B20 PtAl (space group P213) by MS-PBEl → average DOS within approximately ±0.4 eV of the Fermi level 0.194 states/eV per atom